perovskite LaRhO$_{3}$
functional: DFT (r2SCAN)
ρ$_{calc}$: 7.68 g/cc
E$_{coh}$ per atom: 5.96 eV atom⁻¹
experiment: density = 7.866 g/cm³ (perovskite, from unit-cell volume)

MnFe3Al4 (I4/mmm)
functional: DFT (r2SCAN)
max. atomic moment: 3.19 Bohr magnetons
volume magnetization μ$_{0M}$: 0.65 T
magnitude of the spin polarisation P at the Fermi energy: 30 %
magnetic energy difference ΔE = E$_{other}$ − E$_{FM}$ (lowest-energy other order): -90 meV per magnetic atom

NbPd6Ag (Cmmm), (001) surface
functional: DFT (r2SCAN)
molecular H$_{2}$ adsorption energy (DFT, r2SCAN): -0.13 eV

BaAl2O(BO3)2 (R32), neutral O vacancy
functional: DFT (r2SCAN)
net magnetic moment of the vacancy supercell relative to the pristine supercell: 0.00 Bohr magnetons

B$_{4}$C (Cm, No. 8), (010) surface
functional: r²SCAN+rVV10
valence band maximum below the vacuum level: 5.56 eV

Zn$_{2}$GeS$_{4}$ (I$\bar{4}$, No. 82), neutral vacancy on the S sublattice, sulfur-rich environment
functional: DFT (r2SCAN)
formation energy: 2.38 eV

Ca$_{47}$VSn$_{16}$O$_{16}$ (I4/mmm, No. 139)
functional: DFT (r2SCAN)
E$_{f}$: -1.78 eV atom⁻¹

Cu$_{2}$ZnGeTe$_{3}$S (Cm, No. 8), Li at an interstitial site
functional: the study of a defect (r²SCAN+rVV10, against HSE06's band edges)
defect formation enthalpy at mid-gap E$_{F}$ under the growth conditions most favourable to the defect: 0.73 eV
interstitial formation energy at mid-gap (elemental reference): -1.03 eV